Simulation summary

## Si2ON2 (space group Cmc21), Sb on Si's site
DD-RSH-CAM results
remark: a charge may not be stable; the host's gap may be too wide; this method missed its lab check
trap level E$_{t}$ − E$_{v}$ (+/0): 4.32 eV
donor ionization energy (+/0): 3.79 eV
acceptor ionization energy (0/−): 4.42 eV
trap depth E$_{c}$ − E$_{t}$ (0/−): 3.68 eV